Crystal & Space group & Method & K_0 [GPa] \\
\hline
tetragonal Al₅FeMg & No. 123 & DFT-r2SCAN & 84 \\
tetragonal Ga₂Ag₄Na & No. 139 & DFT-r2SCAN & 72 \\
tetragonal CuZr₂Mg & No. 99 & DFT-r2SCAN & 77 \\
tetragonal SnNi₅Se₂ & No. 139 & DFT-r2SCAN & 42 \\
Y3Cu2Ga3 & Cmcm & DFT-r2SCAN & 83 \\
rhombohedral AlPtBa₂ & No. 160 & DFT-PBEsol & 18 \\
ScRh3Ge2 & P63/mmc & DFT-r2SCAN & 178 \\
orthorhombic AlZr₂N & No. 63 & DFT-r2SCAN & 156 \\
tetragonal Mo₅B₃ & No. 140 & DFT-r2SCAN & 310 \\
rhombohedral Al₄PdSi & No. 166 & DFT-r2SCAN & 99 \\
AcTaO4 & Cmc21 & r²SCAN+rVV10 & 150 \\
YPd2O4 & I41/a & DFT-r2SCAN & 175 \\
cubic Zn₈TeSe₇ & No. 216 & DFT-r2SCAN & 63 \\
KPt2Ge2 & C2/c & DFT-r2SCAN & 85 \\
monoclinic AsS₂ & No. 5 & DFT-r2SCAN & 14 \\
Sc3Zn3O & Fd-3m & DFT-r2SCAN & 111 \\
tetragonal In₅Se₈ & No. 111 & r²SCAN+rVV10 & 25 \\
rhombohedral AlSiSe₃ & No. 148 & DFT-r2SCAN & 28 \\
orthorhombic Ga₂Y₄O & No. 64 & DFT-r2SCAN & 77 \\
L12 NbRu3 & Pm-3m & DFT-r2SCAN & 288 \\
Ge2TeS & R-3m & DFT-r2SCAN & 59 \\
tetragonal InMgCuTe₃ & No. 122 & DFT-r2SCAN & 45 \\
hexagonal AlEr₅ & No. 189 & r²SCAN+rVV10 & 48 \\
Fe2P2O7 & P21/c & r²SCAN+U & 121 \\